compound; space group; case; method; remark; result
the gas-phase reaction In(NEtMe) → InH + MeN=CHMe; -; -; CCSD(T)//PBE0-D3(BJ); not checked against measurements; reaction enthalpy at 298 K 129.5 kJ/mol
antipolar orthorhombic (Pbca) HfO2 with Y on 6.25% of the cation sites and compensating vacancies on 1.56% of the O sites, with the dopants filling adjacent cation planes in turn, normal to the polar phase's b axis; -; Hf30Y2O63 cell at its equilibrium lattice parameters; GGA-PBEsol; -; "shortest edge length of the pseudo-cubic unit cell 5.008 angstrom; intermediate-length cell edge in the pseudocubic setting 5.072 angstrom; longest pseudocubic lattice constant 5.232 angstrom"
polar orthorhombic (Pca21) Hf0.5Zr0.5O2 with La on 6.25% of the cation sites and Ta on 6.25% of the cation sites; -; (001) film at 0% biaxial strain, one quasi-random Hf14Zr14La2Ta2O64 cell; GGA-PBEsol; not checked against measurements; calculated E_gap (counting any defect levels) 3.62 eV
SiBr2Cl on the silicon-terminated (021) surface of C49-phase TiSi2 (lattice parameters a < c < b); -; -; rev-vdW-DF2; some starts fell apart, so it may be short-lived; "nearest-neighbour distance from adsorbate Si to surface Si 2.35 angstrom; intra-adsorbate Cl–Si bond length 2.08 angstrom; intra-adsorbate Si–Br bond length 2.24 angstrom"
(001) silicon with HfO2 over an interlayer of SiO2; -; "Si atom (bonded to 1 H at 1.73 Å and 4 Si at 2.33 to 2.52 Å; bonded to the added H; 7.4 Å into the Si from the Si/SiO2 interface at the channel's upper face) at interstitial H (charge -1; 7.4 Å into the Si from the Si/SiO2 interface at the channel's lower face) in a stack"; HSE06 ΔSCF; "atoms' shifts narrowly missed their lab check; one small model of the interface; the frozen core made Si's shifts 12% too large in test molecules"; ΔEB(Si 2p) relative to the same atom in the defect-free system -0.45 eV
fluorine adatom layer on the silicon-terminated (112) surface of the tetragonal polymorph of WSi2; -; cell cross-section 1.24 nm^2; optB88-vdW//rev-vdW-DF2; "not checked against measurements; the surface itself rearranges; may be far too high, as forms that rebuild the surface were set aside"; "mean reaction energy per adsorbate for forming the adlayer from F2(g), at 19.3 nm⁻² -3.82 eV; mean reaction energy per adsorbate for forming the adlayer from F2(g), at 23.3 nm⁻² -3.65 eV"
3C-SiC; -; substitutional K on the Si site (KSi), defect density 1e20 cm-3, +1 charge state, 2 unpaired spins, electron-phonon scattering not included; PBEsol (partly with r2SCAN force constants) + T-matrix and Boltzmann transport; "the same calculation in r2SCAN missed its lab check on dopants that give free carriers; the defect's scattering is probably a little low; leaves out scattering by the defect's spin or reorientation; may not be converged in the phonon mesh"; "lattice thermal conductivity κL at 300 K for a boundary mean free path of 20 nm 28.0 W/mK; lattice thermal conductivity κL at 300 K for a boundary mean free path of 100 nm 58.0 W/mK; lattice thermal conductivity κL at 300 K for a boundary mean free path of 1000 nm 89.1 W/mK"
8-formula-unit SrTiO3 perovskite supercell with 1 La substituted for Sr and 1 Sc for Ti; -; one quasi-random cell, stress-free, space group R3; DD-PBE0 on r2SCAN+rVV10 geometries; not checked against measurements; calculated E_gap 3.72 eV
gaseous NbF5(NH3)⁻; -; doublet, anion of: amminepentafluoroniobium; ωB97X-D3(BJ); -; widest angle at niobium between Nb–F and Nb–N bonds 178 deg
β-Ga2O3; -; substitutional Zr on the Ga site (ZrGa), ground-state configuration in each charge state; HSE; not checked against measurements; "hydrostatic strain-induced shift in formation energy for charge state q = +1 at ΔV/V = -1.5%, with EF at the valence band maximum 143 meV; hydrostatic strain-induced shift in formation energy for charge state q = +1 at ΔV/V = +1.5%, with EF at the valence band maximum -139 meV; change in defect formation energy at -2% biaxial strain in the (001) plane for charge state +1, with the Fermi level at the VBM 269 meV; change in defect formation energy at +2% biaxial strain in the (001) plane for charge state +1, with the Fermi level at the VBM -171 meV; ΔE^f (q = +1, EF = Ev, σ ∥ [100], ε = -1%) 22 meV; ΔE^f (q = +1, EF = Ev, σ ∥ [100], ε = +1%) -20 meV"
cyclo[CH2CH2CH2CHCH] adsorbed on Cu(111); -; -; RPBE//rev-vdW-DF2; the same calculation in rev-vdW-DF2 missed its lab check; "adsorption energy E_ads (negative = bound) 0.44 eV; formation energy relative to CH4(g) and H2(g) 5.81 eV"
InGaZnO4 (amorphous, low density, 5.24 g/cm³); -; "O atom (bonded to 1 In and 2 Ga; 2.95 Å from the defect) at an O vacancy holding one H (charge +1; as H on metal; the missing O was bonded to 1 In, 1 Ga and 1 Zn; nearest metals Ga at 1.6 Å, Zn at 2.1 Å, In at 2.5 Å, Zn at 3.0 Å and In at 3.6 Å)"; r²SCAN; "not checked against measurements; a learned potential made the glass; without the cell's charged background, about 0.2 eV higher per unit of positive charge; with the core hole its sign may differ"; "initial-state O 1s binding energy relative to the average for oxygen in the defect-free film 0.51 eV; initial-state O 1s core-level binding energy shift relative to the same atom in the defect-free structure 0.43 eV"
pristine W(110) against a methylated amorphous SiO2 model of SiOCH bearing 2.8 Si-CH3 and 1.4 OH groups per nm²; -; "initial uptake of pentakis(dimethylamido)tantalum after the inhibitor (dimethylamino)trimethylsilane (100 Pa; a full layer wherever it stays), 10 Pa precursor partial pressure"; transition-state theory on optB88-vdW//r2SCAN+rVV10 (no better than guessing on published processes); "r2SCAN+rVV10 missed its lab check on sticking probabilities; first steps on ideal surfaces, not a film's selectivity; one patch of a glass that a learned potential made; the slab may have a lower form; this approach missed its lab check on selectivity; uptake on W(110) is rough"; "log10 of the W(110)/SiOCH uptake rate ratio at 150 °C -29.7; log10 of the W(110)/SiOCH uptake rate ratio at 250 °C -24.9; log10 of the W(110)/SiOCH uptake rate ratio at 350 °C -21.6"
initially bare Si(100), with buckled dimers (p(2×2)), after adding 10.2 Cl per nm²; -; one impact of a neutral 25 eV Ar atom, incident along the normal, on a line that passes 1.95 Å from Cl 1.1 Å below the top and 1.75 Å from Si 4.3 Å below the top, slab at 0 K, depths below the host's highest atom, negative above it; r2SCAN molecular dynamics; one trajectory, not a mean; depth of the projectile at t = 452.4 fs -0.75 angstrom
hydroxylated m-ZrO2(-111) at a bridging OH coverage of 4.5 nm⁻²; -; "Cl atom (bonded to Hf, and to Zr of the surface; one of 2 alike) of intact adsorbed HfCl4, 0.75 nm⁻² coverage"; r2SCAN ΔSCF on r2SCAN+rVV10 geometries; "its lab check passed, but had no case like this; a bond of the surface opens"; Cl 2p3/2 XPS binding energy referred to the vacuum level of the surface before adsorption and calibrated to a single measured peak 203.54 eV
SiHF3 adsorbed on Ru/Si-terminated CsCl-type RuSi(110); -; -; r2SCAN+rVV10//rev-vdW-DF2; "the same calculation in rev-vdW-DF2 missed its lab check; a pose with a barely broken bond is lower; some starts fell apart, so it may be short-lived"; "adsorption energy E_ads (negative = bound) -0.26 eV; formation energy E_f with respect to gaseous HF, SiH4 and H2 -4.42 eV"
gas-phase ion-pair formation e⁻ + HfMe2 → HfMe⁺ + CH3⁻ + e⁻; -; -; r2SCAN-D4//ωB97X-D3(BJ); "not checked against measurements; the spin-orbit correction may lower a closed shell slightly too much"; 0 K thermochemical limit for the reaction 9.44 eV
Cl2 adsorbed on AlN(0001), with NH2 on three in four of the top Al atoms and NH3 on the rest; -; coverage 1.00 per nm², intact; r2SCAN+rVV10; "not checked against measurements; the slab has an unscreened polarization field"; adsorption energy (negative if bound) -0.60 eV
Sr-doped polar orthorhombic Hf0.5Zr0.5O2 (Pca2₁) with Sr on 3.12% of cation sites and charge-compensating vacancies on 1.56% of O sites; -; coherently strained (001) film, +3% biaxial, disorder represented by one Zr16Hf15SrO63 quasirandom cell, single ferroelectric domain, 1-axis long, 3-axis parallel to the fluorite-referenced polarization; r2SCAN+rVV10; -; "frozen-ion piezoelectric constant e33 0.51 C/m²; piezoelectric tensor component e33, internal-displacement contribution -3.17 C/m²; clamped-ion C33 398 GPa"
Σ15 (5-12)[11-2] symmetric tilt grain boundary in fcc Au; -; -; LAK + Landauer transport; the same calculation in r2SCAN missed its lab check; "area-specific resistance 0.202 fΩ m²; mean electron reflection probability 15.2 %; Landauer conductance per unit area 0.7504 ×10¹⁵ S/m²"
Ag2 Al7 Ca3; R-3m; crystal structure from r2SCAN; PBEsol + Boltzmann transport with a constant mean free path; not checked against measurements; "transverse orbital magnetoresistance Δρ/ρ at Bλ = 100 T nm (averaged over three axes) 3.3 %; transverse orbital magnetoresistance Δρ/ρ at Bλ = 1000 T nm (averaged over three axes) 63 %; longitudinal orbital magnetoresistance Δρ/ρ at Bℓ = 100 T nm, averaged over three axes 1.3 %; longitudinal orbital magnetoresistance Δρ/ρ at Bℓ = 1000 T nm, averaged over three axes 21 %"
Si0.5Ge0.5(100)-(2×1), with one Cl on each dimer atom; -; reaction SiH4 → SiH3* + H* (opening one of the surface's Si-Ge bonds), 1.22 nm² cell; r2SCAN+rVV10; one random arrangement of the alloy; "interatomic distance across the newly formed Si–Ge bond in the relaxed product 2.40 angstrom; interatomic distance across the newly formed H–Si bond in the relaxed product 1.49 angstrom"
decomposition of surface-bound CH3CH(CH3)CH2CH(CH3)CH3 to surface-bound CH3CH(CH3)CH2C(CH3)CH3 and hydrogen adatom on Ru(0001); -; -; optB88-vdW//rev-vdW-DF2; the same calculation in rev-vdW-DF2 missed its lab check; "barrier height from the adsorbed reactant to the transition state 0.95 eV; Ea,app (from the gas-phase reactant) 0.06 eV"
the gas-phase protolysis MoO2Br2 + H2O2 → MoO2(OOH)Br + HBr; -; -; transition-state theory with Eckart tunneling on ωB97M-V//ωB97X-D3(BJ); this method missed its lab check on rates; "log10 per-collision reaction probability (HPL, 100 °C) -11.6; log10 per-collision reaction probability (HPL, 200 °C) -10.3; log10 per-collision reaction probability (HPL, 300 °C) -9.5; log10 per-collision reaction probability (HPL, 400 °C) -8.9"